* ScTe (P63/mmc), -1.5% uniaxial strain along [11-20]: PET-OMAD-S (machine-learned potential) strain energy per atom 0.854 meV/atom, uniaxial stress (+ tensile, − compressive) -0.779 GPa